{"compound": "adsorbate-free Si(001)-(2x1)", "system": "band of the bend of SiH bonded to three Si (2 modes per cell) at the reacting site after the step Si2H6(g) → Si2H5* + H* (at neighbouring atoms of two dimers in one row (bare Si and bare Ge)), 2.4 nm² cell", "method": "rev-vdW-DF2", "remark": "the product may have lower forms", "intensity-weighted average harmonic wavenumber [cm⁻¹]": 598}